Simulation summary

amorphous SiO2 surface bearing 4.1 OH per square nanometre, etch step (*O)2SiF2 + HF(g) → (*O)SiF3 + *OH (HF breaking the Si-O back bond, with a neighbouring group of the surface as the proton's relay; once the site has reacted with 1 HF), site with one Si atom initially bonded to two F (1.57, 1.57 Å) and two O (1.61, 1.61 Å), 1.45 nm² surface cell
functional: r2SCAN+rVV10
remark: one patch of a glass that a learned potential made; one site of one small amorphous model; the surface is metastable, as it has a lower form
zero-point correction to the activation barrier from the adsorbed state: 0.03 eV
ΔZPE of the transition state relative to the separated reactants: 0.10 eV
ZPE contribution to the adsorption energy of the unreacted adsorbed state: 0.07 eV
zero-point contribution to the reaction energy, referenced to the separated reactants and taken to the product: 0.10 eV

gaseous bis(tert-butylimido)bis(dimethylamido)molybdenum (Mo(NtBu)2(NMe2)2), Mo atom (bonded to 4 N), isolated-molecule calculation
functional: HSE06 ΔSCF on r2SCAN+rVV10 geometries
remark: its lab check passed, but lacked some of these elements; its calibration, in a metal, may not carry over; less sure for a transition metal in a compound
binding energy Eb of the molybdenum 3d5/2 level with respect to the vacuum level on a scale anchored to one measured peak: 235.75 eV

Si vacancy near the Si4O5N2/Si(001) interface, 0.6 Å into the Si from interface 2, at a site bonded to 2 O + 2 Si, Fermi level at the VBM of Si, against Si
functional: HISS
remark: one site in one model; includes a wider rearrangement of the stack; not checked against measurements
formation energy (q = +2): 3.68 eV
formation energy (q = 0): 3.51 eV

amorphous InGaZnO4 cooled from the melt at 3 K/ps, O atom (bonded to 1 In and 2 Ga; 3.38 Å from the defect) at an O vacancy holding one H (charge -1; as H on metal; the missing O was bonded to 1 In, 1 Ga and 2 Zn; nearest metals Ga at 1.7 Å, Zn at 1.9 Å, In at 2.4 Å, Zn at 2.5 Å and Ga at 3.5 Å)
functional: HSE06 on r2SCAN geometries
remark: such values missed their lab check; a learned potential made the glass; it may ionize in a larger cell; metals trap two of the electrons, and in HSE06 such forms are almost never as stable as charge +1
¹⁷O quadrupolar coupling constant C_Q: 4.58 MHz

h-boron nitride, C_i center
functional: hybrid DFT (HSE06)
remark: a lower state may be missing; this method missed its lab check
most positive thermodynamically stable charge state: 2 e
lowest value of q among the stable charge states: -2 e

zinc-blende GaAs in F-43m
functional: HSE06 (partly with r2SCAN force constants) + Boltzmann transport (3- and 4-phonon and isotope scattering)
remark: only informally compared with measurements
300 K lattice thermal conductivity with phonon MFPs boundary-limited to 20 nm: 7.41 W/(m K)
300 K lattice thermal conductivity with phonon MFPs boundary-limited to 100 nm: 17.3 W/(m K)
300 K lattice thermal conductivity with phonon MFPs boundary-limited to 1000 nm: 33.4 W/(m K)

clean tungsten (110) surface, reaction [C2H5O]* + HfI4 → I* + [C2H5O]HfI3 at a full inhibitor layer of ethanol (bound by EtOH → C2H5O* + ½ H2; 6.7 per nm²), supercell area 1.48 nm², p_gas = 10 Pa
functional: transition-state theory on optB88-vdW//r2SCAN+rVV10
remark: not checked against measurements; a lower path may exist; from a constrained structure, not a true saddle; with estimated vibrations
Arrhenius activation energy of the reaction from the adsorbed state at 250 °C: 0.88 eV
base-10 logarithm of the unimolecular rate constant from the adsorbed state in s⁻¹ at 250 °C: 3.6
log kb (base 10, backward reaction, s⁻¹) at 250 °C: 3.6
log10 of the fraction of impinging molecules that react at 250 °C: -8.0

O vacancy near the monoclinic-HfO2(001)/amorphous-SiO2 interface, 3.4 Å from interface 1 on the m-HfO2 side, 3-fold Hf-coordinated site
functional: TASK
remark: one site in one model; the same calculation in HSE06 missed its lab check
Fermi level above the monoclinic HfO2 VBM at which charge states 0 and -2 have equal formation energy: 5.17 eV

Zr-doped polar orthorhombic HfO2 (Pca2₁) with Zr on 75% of cation sites, zero external stress, single Zr24Hf8O64 SQS cell, lowest-lying free (unconstrained) switching path found, 32-f.u. cell
functional: r2SCAN+rVV10
remark: not checked against measurements; its saddle is one of uniform reversal
ferroelectric switching energy barrier: 51.3 meV per formula unit

H-passivated Si(100)-2×1 with each dimer atom bonded to one H, reaction Si-H* + MoOCl4 → Si-(MoOCl4·H)*, 1.18 nm² supercell
functional: HSE06-D3(BJ)//r2SCAN+rVV10
remark: r2SCAN+rVV10 missed its lab check on barriers; an electron probably moves on adsorption; its electronic state is in doubt
ΔE‡ (from the adsorbed state): 0.62 eV

OH-terminated disordered RuO2 layer on Ru(0001) at 3.8 OH/nm², modelling native ruthenium oxide, reaction O-H* + RuO4 → O-RuO3(OH)*, 1.57 nm² supercell
functional: optB88-vdW//r2SCAN+rVV10
remark: r2SCAN+rVV10 missed its lab check on barriers; a structure isn't fully relaxed; includes a rearrangement of the surface; its electronic state is in doubt; one patch of a glass that a learned potential made
ΔE‡ (from the adsorbed state): 0.72 eV

amorphous WO3 with 4.1 OH/nm² (model of the native oxide on W), reaction [C4H12NSi]H* + Hf(NMe2)4 → [C4H12NSi]Hf(NMe2)3* + HNMe2 (Hf(NMe2)4 = tetrakis(dimethylamido)hafnium) at a full inhibitor layer of bis(dimethylamino)dimethylsilane (bound by SiMe2(NMe2)2 + 2 H* → SiC4H13N* + C2H7N; 2.0 per nm²), 1.46 nm² supercell
functional: r2SCAN+rVV10
remark: not checked against measurements; a structure isn't fully relaxed; from a constrained structure, not a true saddle; one patch of a glass that a learned potential made; the reference layer relaxed to a lower form
ΔE‡ (from the adsorbed state): 1.19 eV

stack of h-BN on monolayer WSe2, interface #1
functional: TASK
remark: the same calculation in HSE06 missed its lab check
valence band offset (VBM of monolayer WSe2 less that of h-BN): 1.32 eV
conduction band offset (CBM of h-BN less that of monolayer WSe2): 3.07 eV

reaction MoCpN(CO)2* → MoCp(CO)2* + N* on Mo(110)
functional: optB88-vdW//rev-vdW-DF2
remark: the same calculation in rev-vdW-DF2 missed its lab check; the saddle has no imaginary mode on a rigid slab
activation energy from the adsorbed reactant: 0.90 eV

clean alpha-Al2O3 (0001), ordered monolayer of the thiol C11H24OS (R-SH → RS* + H*, R = 11-hydroxyundecyl, H* on a surface anion), 5.11 × 10¹⁴ molecules/cm², 1 per cell
functional: rev-vdW-DF2
remark: this kind of calculation missed its lab check; such changes were mostly too negative
work function change upon coating (vacuum level shift, no band bending): 0.88 eV

dissociation of adsorbed MoO(NH)Cl2 into adsorbed Mo(NH)Cl2 and O on Mo/N-terminated β-Mo2N(001)
functional: r2SCAN+rVV10//rev-vdW-DF2
remark: the same calculation in rev-vdW-DF2 missed its lab check; the program warned about an electronic state
activation energy from the adsorbed reactant: 1.84 eV